## Cs2V5O13 in I4mm, neutral O vacancy defect (site 4 of 4), 40 atoms/cell
HISS results
remark: doubtful
computed largest eigenvalue gap in the neighborhood of the Fermi level: 2.941 eV

## In3GaAl4N8 in P3m1
hybrid DFT (HSE06) results
computed largest eigenvalue gap in the neighborhood of the Fermi level: 1.369 eV
computed HOMO-LUMO gap: 1.369 eV

## In2GaAl3N6 in R3
r2SCAN+rVV10 results
computed largest eigenvalue gap in the neighborhood of the Fermi level: 1.952 eV
computed HOMO-LUMO gap: 1.952 eV

## Sr2GeO4 in P21/c
HSEsol results
computed largest eigenvalue gap in the neighborhood of the Fermi level: 5.356 eV
computed HOMO-LUMO gap: 5.356 eV